| compound | case | functional | remark | energy (enthalpy) relative to AbBcBbA BcCaCcB stacking [meV per unit cell] | interlayer spacing between the facing atomic planes [Å] |
|---|---|---|---|---|---|
| a parallel bilayer of MoSi2N4 midway between AbBcBbA BcCaCcB and AbBcBbA CaAbAaC stacking | under a vertical pressure of 1 GPa, sites lettered from the bottom, anions in capitals | rev-vdW-DF2 | not checked against measurements | 14.98 | 2.977 |